## sodium tantalum niobium oxide Na<sub>3</sub>Ta<sub>2</sub>NbO<sub>9</sub> in Cmmm
SevenNet-l3i5 (machine-learned potential) results
enthalpy of formation: -2.55 eV per atom

## RhAgCu<sub>4</sub> intermetallic in P4/mmm
r²SCAN+SOC results
enthalpy of formation: 0.08 eV per atom